We ran r2SCAN on a neutral Y vacancy (site 5 of 5) in LaY14Zr in P4/mmm, no. 123 (32-atom cell, μ_i = μ_i(pure element)) and found that its defect formation energy is 1.8 eV.

When AgAuSn8 in C222, no. 21 is calculated with PBEsol, the energy of formation is -0.1 eV/atom.

We ran EV93 on a sheet of MnBr2 in P63mc (3 layers) and found that its electron affinity is 3.8 eV.

We ran HSE06 on neutral interstitial Nb in Ti3NbN in Pm-3m, no. 221 (supercell size: 35 atoms) and found that its density of states within about 0.4 eV of the Fermi level is 0.514 states/eV per atom.

When the (11-20) surface of Y2PTe in P63/mmc (4.1 Å film) is calculated with HSE06 (remark: doubtful: it includes the strain energy of another functional's geometry), the surface energy is 0.9 J/m2.

We ran EV93 on a (010) slab of Hf5Zn in Cmmm, no. 65 (6.5 Å thick layer) and found that its density of states within about 0.2 eV of the Fermi level is 1.894 states/eV per atom.

When a (110) slab of NiCuZnAl in P4mm, no. 99 (6.1 Å thick layer) is calculated with HSE06 (remark: doubtful: it includes the strain energy of another functional's geometry), the surface energy is 1.4 J/m2.

We ran r2SCAN on a (111) slab of Ba6Sr2Pd in Fm-3m, no. 225 (7.2 Å thick layer) and found that its surface energy is 0.3 J/m2.

When GaAl4As2Sb3 in Cm, no. 8 is calculated with OFR2 (remark: doubtful: it includes the strain energy of another functional's geometry), the energy of formation is -0.3 eV/atom.

We ran PBEsol+DMFT on a (110) slab of Heusler NbCo2Al in Fm-3m, no. 225 (6.3 Å thick layer) and found that its largest lasting moment of a d shell in the paramagnet is 0.292 μB, its largest instantaneous moment of a d shell is 1.751 μB and its mass enhancement of the quasiparticles is 1.394.

When Ca replacing Pu in PuCl3 in P6_3/m, no. 176 (on 1 of 6 sublattice sites) is calculated with r2SCAN (remark: doubtful: it includes the strain energy of another functional's geometry), the substitution energy is -0.1 eV.

When Au replacing Zn in Cu3Zn in P6_3/mmc, no. 194 (on 1 of 6 sublattice sites) is calculated with BEEF-vdW (remark: doubtful: it includes the strain energy of another functional's geometry), the substitution energy is 0.2 eV.

We ran r2SCAN on a (111) thin film of K2VBr6 (ca. 12 Å thick, in the ordered crystal's own setting) and found that its spin polarisation near the Fermi level is 99.93 % and its largest spin moment on one atom is 1.165 μB.

We ran r2SCAN on a neutral In vacancy (site 2 of 2) in In4GaAlN6 in R3, no. 146 (24-atom cell, μ_i = μ_i(pure element)) and found that its defect formation energy is 5.9 eV.

We ran optB86b-vdW on Cd substituting for Cu in Ba3Sc2Cu2O5S2 in I4/mmm (1 in 4) (remark: doubtful: the moment doesn't fit the electron count, so bands are partly filled on this k-mesh) and found that its net spin moment of the cell is 0.750 μB and its largest spin moment on one atom is 0.130 μB.

When the (100) surface of Nb3Al8 in C2/m (9.2 Å film) is calculated with r2SCAN, the surface energy is 2.0 J/m2.